* SiHMe3 adsorbed on bare CoSi2(111), ending in a Si-Co-Si trilayer, coverage 0.91 per nm², intact: r2SCAN+rVV10 (remark: at best metastable, as a reacted form is lower in r2SCAN+rVV10) length of the shortest adsorbate-to-surface H-Si bond 1.72 Å, largest-magnitude change in Si-H bond length on adsorption (signed) 0.070 Å, largest-magnitude change in Si-C bond length on adsorption (signed) -0.016 Å